Computed values

Q: What does DFT-LDA give for a 180°-twisted CdI2 bilayer with AbC AcB stacking (bottom-up stacking notation, uppercase anions) (remark: not checked against measurements)?
A: The vertical distance between the nearest atomic planes of adjacent layers is 3.279 Å, the potential step (top vacuum minus bottom vacuum) is 9.4 mV, the rigid-layer shear (C) mode frequency is 12.8 cm⁻¹, the rigid-layer breathing mode frequency is 23.8 cm⁻¹ and the mean on-site electrostatic potential of the top layer with respect to that of the bottom layer is 11.4 mV.

Task: estimate the r2SCAN+rVV10 result for a bilayer of GaSe-type GaInS2 (S-In-Ga-S from the bottom) on ZrS2 in AbC AbbA stacking (stacking order: bottom → top, anions: uppercase, in-plane lattices: strained to match) (remark: not checked against measurements).
Answer: vertical distance between the nearest atomic planes of adjacent layers 3.029 Å, potential step (top vacuum minus bottom vacuum) 433.5 mV, rigid-layer shear (C) mode frequency 17.3 cm⁻¹, rigid-layer breathing mode frequency 33.2 cm⁻¹ and sheet density of electrons donated by the lower layer to the upper layer -0.12 ×10¹² cm⁻²

Q: What does r2SCAN+rVV10 give for parallel AbC AbC-stacked bilayer ZnCl2 (CdI2-type) (bottom-up stacking notation, uppercase anions)?
A: The vertical distance between the nearest atomic planes of adjacent layers is 3.095 Å and the rigid-layer breathing mode frequency is 36.4 cm⁻¹.

Task: estimate the r2SCAN+rVV10 result for a bilayer of GaSe-type GaInS2 (S-Ga-In-S from the bottom) on HfSe2 in AbC AbbA stacking (stacking order: bottom → top, anions: uppercase, in-plane lattices: strained to match) (remark: not checked against measurements).
Answer: vertical distance between the nearest atomic planes of adjacent layers 3.094 Å, potential step (top vacuum minus bottom vacuum) -365.4 mV, rigid-layer shear (C) mode frequency 15.7 cm⁻¹, rigid-layer breathing mode frequency 27.3 cm⁻¹ and sheet density of electrons donated by the lower layer to the upper layer 0.10 ×10¹² cm⁻²

Q: What does r2SCAN+rVV10 give for bilayer GaSe-structure In2SSe in AbbA BaaB stacking with Se faces meeting at the interface (S-In-In-Se below, Se-In-In-S above) (bottom-up stacking notation, uppercase anions) (remark: not checked against measurements)?
A: The vertical distance between the nearest atomic planes of adjacent layers is 3.180 Å, the rigid-layer shear (C) mode frequency is 12.5 cm⁻¹ and the rigid-layer breathing mode frequency is 25.0 cm⁻¹.

Task: estimate the rev-vdW-DF2 result for a bilayer of GaSe-type GaInSe2 (Se-In-Ga-Se from the bottom) on ZrSe2 in AbC AccA stacking (stacking order: bottom → top, anions: uppercase, in-plane lattices: strained to match) (remark: not checked against measurements; sensitive to the choice of valence shells).
Answer: vertical distance between the nearest atomic planes of adjacent layers 3.049 Å

Task: estimate the r2SCAN+rVV10 result for antiparallel (AP) GaSe-type InS bilayer, stacked AbbA BaaB from bottom to top (bottom-up stacking notation, uppercase anions).
Answer: vertical distance between the nearest atomic planes of adjacent layers 3.043 Å, rigid-layer shear (C) mode frequency 14.8 cm⁻¹ and rigid-layer breathing mode frequency 27.6 cm⁻¹

Task: estimate the DFT-LDA result for a bilayer of SnSSe (S-Sn-Se from the bottom) on SnSSe (Se-Sn-S from the bottom) in AcB CaB stacking (sites lettered from the bottom, anions in capitals) (remark: not checked against measurements).
Answer: vertical distance between the nearest atomic planes of adjacent layers 2.681 Å, potential step (top vacuum minus bottom vacuum) -49.6 mV, rigid-layer shear (C) mode frequency 22.3 cm⁻¹, rigid-layer breathing mode frequency 32.1 cm⁻¹ and mean on-site electrostatic potential of the top layer with respect to that of the bottom layer -54.1 mV